Computed values

1. h-BN in P63/mmc, Si on B's site next to a vacancy of N, at the measured lattice, charge -1, spin 1/2, about C2 symmetry, nucleus: B with 2 N at 1.43 to 1.48 Å and 1 Si at 1.96 Å, 1.96 Å from the atom with the most spin, mean of 2 alike: r²SCAN on HSE06 geometries (remark: in a test radical the isotropic part was over 25% off the all-electron value) ¹¹B Fermi contact term A$_{iso}$ 38.6 MHz, A$_{dip}$(¹¹B) (A∥ = A$_{iso}$ + 2A_dip) 13.4 MHz